{"formula": "CuZn(110) on a rock salt-type zirconium carbide (110) substrate", "xc": "r²SCAN+rVV10", "vertical distance across the interface [Å]": 2.03}
{"formula": "iridium(111) on a zirconia(101) (tetragonal zirconia type) substrate", "xc": "r²SCAN+rVV10", "vertical distance across the interface [Å]": 2.06}
{"formula": "chromium(110) on a boron nitride (0001) (layered boron nitride type) substrate", "xc": "r²SCAN+rVV10", "vertical distance across the interface [Å]": 2.30}
{"formula": "Na(110) on LiYF4(112) (scheelite structure)", "xc": "r²SCAN+rVV10", "vertical distance across the interface [Å]": 1.83}